{"compound": "monoclinic Fe₂CoPdB₄", "space_group": "Pm", "method": "GGA-PBEsol", "⟨d⟩ from the Pd site to its 7 NNs [Å]": 2.253}
{"compound": "Mg4CdPdAs4", "space_group": "Pm", "method": "GGA-PBEsol", "⟨d⟩ from the Pd site to its 7 NNs [Å]": 2.662}
{"compound": "monoclinic Ti₃PdSi₄", "space_group": "Pm", "method": "GGA-PBEsol", "⟨d⟩ from the Pd site to its 7 NNs [Å]": 2.591}
{"compound": "FePd3B4", "space_group": "Cm", "method": "GGA-PBEsol", "⟨d⟩ from the Pd site to its 7 NNs [Å]": 2.373}